A sheet of 1T-PtSe2 (2L) was studied in r²SCAN+rVV10, where its EA equals 4.71 eV.
Within HSE06@PBE, a (11-20)-oriented rhombohedral Cd1 Se2 Zn1 surface [R3m, rhombohedral] (4.1 Å thick film) is found to have an EA of 3.39 eV.
Within RPBE+D3, a (110)-oriented Nowotny–Juza LiZnN surface (8.7 Å thick film) is found to have an EA of 3.17 eV.
The (001) surface of LiF [Fm-3m] (13.7 Å film) was studied in HSE06+D3(BJ), where its EA equals 0.86 eV. In experiments on LiF (Fm-3m), the electron affinity is 1 eV (nanostructure, 15 nm nanocrystalline film on Si(001), not epitaxial, (e).
Within GGA-PBE, a (110)-oriented β-cristobalite SiO2 surface [I-42d, tetragonal] (8.9 Å thick film) is found to have an EA of 4.55 eV. Measurements on SiO2 (amorphous) find an electron affinity of 0.9 eV (300 K, approximate).
Within GGA-PBEsol, germanium replacing tin (next to 5 S and 1 Se) in a sheet of S3 Se1 Sn2 (1 out of 12) is found to have an EA of 5.32 eV.
Within r²SCAN, the (100) surface of In2Ga3Sb5 [Imm2] (4.4 Å film) is found to have an EA of 3.81 eV.
Within GGA-PBE, a (11-20)-oriented trigonal As1 O6 Pb1 Sb1 surface [P312, trigonal] (7.8 Å thick film) is found to have an EA of 4.74 eV.